Simulation summary

According to PET-MAD-S 1.6 (machine-learned potential), the Sc-Ru-Pt compound Sc2RuPt [#225] has a longitudinal speed of sound in a polycrystal of 4.728 km/s, a transverse speed of sound in a polycrystal of 2.406 km/s and an elastic Debye temperature of 313.9 K.